Computed values

r²SCAN+rVV10 gives the etch step (*O)3SiF + Cl2(g) → (*O)2SiClF + *OCl (Cl2 breaking the Si-O back bond) on α-quartz SiO2(10-10) with 7.6 vicinal silanols per nm² (1.31 nm² cell) (remark: this method missed its lab check on barriers; a lower path may exist; the reference surface relaxed to a lower form) a ΔE‡ relative to the adsorbed reactants of 3.73 eV, a ΔE‡ measured from the separated reactants of 3.36 eV, an E_a (reverse) of 1.03 eV and an overall activation energy (maximum energy increase from any state to any subsequent state) of 3.73 eV.